WNbS2Se2 (space group P-6m2) | HSE06+D3(BJ) | elastic tensor component C33 90.93 GPa | elastic tensor component C44 22.33 GPa | Poisson's ratio (Voigt–Reuss–Hill average) 0.231